Compound, Symmetry, Functional, Heat of formation [eV atom⁻¹]
SrIrPb2, Cmcm, rev-vdW-DF2, -0.27
Sc3AsS3, "I4_132, #214", r²SCAN+rVV10, -2.03
Ti2TaAu3C2, "R-3m, #166", r²SCAN, -0.65
Ca7PtGa16Se16S16, "P2, #3", r²SCANh, -1.17
ZrNiGe, Pnma, r²SCAN, -0.82
Ba2RhPdB2N2, P-4m2, r²SCAN, -0.86
HfZrPd2Au4, "P2/c, #13", r²SCAN, -0.66
Fe5Rh4Al, Amm2, r²SCAN, -0.40